Calculated properties

the gas-phase reaction WBr4 + NH3 → WBr3(NH2) + HBr was studied in PBE0-D3(BJ) (remark: not checked against measurements), where its reaction enthalpy at 298 K equals 50.9 kJ/mol and its reaction entropy at 298 K and 1 bar equals 22 J/(mol K).

Within ωB97M-V//PBE0-D3(BJ), the gas-phase reaction La(OMe)3 → LaH(OMe)2 + HCHO (remark: not checked against measurements) is found to have a reaction enthalpy at 298 K of 266.0 kJ/mol, a Gibbs energy of reaction at 298 K and 1 bar of 221 kJ/mol, a Gibbs energy of reaction at 500 K and 1 bar of 187 kJ/mol and a Gibbs energy of reaction at 700 K and 1 bar of 153 kJ/mol.